{"compound": "Ca2GaLi4Zn3", "space_group": "P-4m2", "system": "on the lattice of Ca2Au4Zn3Ga", "method": "r2SCAN meta-GGA", "mean NN distance [angstrom]": 2.703, "d_avg (Li site to first-shell neighbours) [angstrom]": 2.601}
{"compound": "TiSb2O6F2", "space_group": "P-3m1", "method": "r2SCAN+D3(BJ)", "remark": "doubtful", "mean NN distance [angstrom]": 1.866, "unit cell dimension c [angstrom]": 4.964, "mean bond length between the Sb site and its 4 nearest neighbours [angstrom]": 1.862}
{"compound": "antiperovskite AlCYb3", "system": "on the lattice of Yb3InC", "method": "r2SCAN meta-GGA", "remark": "doubtful: two programs disagree under PBEsol", "mean NN distance [angstrom]": 2.695, "mean bond length between the Al site and its 12 nearest neighbours [angstrom]": 3.519}
{"compound": "Hf2Ni4Si4Zr", "space_group": "Immm", "system": "+2% uniaxial strain along [001], other dimensions held", "method": "r2SCAN meta-GGA", "mean NN distance [angstrom]": 2.466, "shortest bond length from Ni to its first coordination sphere [angstrom]": 2.351, "longest Ni–neighbour distance in the first coordination sphere [angstrom]": 2.823}